Simulation summary

Q: What does DFT-HSE06 give for Sr3CaF8 (strontium calcium fluoride) in Pm-3m, cubic (remark: doubtful: it includes the strain energy of another functional's geometry)?
A: The energy relative to the composition-weighted average of CaF2 and SrF2 in their Fm-3m forms is 10.65 meV atom⁻¹.